{"formula": "C54 titanium digermanide(001) surface", "sg": "Fddd", "case": "11.0 Å film", "xc": "DFT (PBEsol)", "density of states within about 0.2 eV of the Fermi level [states/eV per atom]": 0.760}
{"formula": "PtCu4", "sg": "Immm", "xc": "DFT (PBEsol)", "density of states within about 0.2 eV of the Fermi level [states/eV per atom]": 0.365}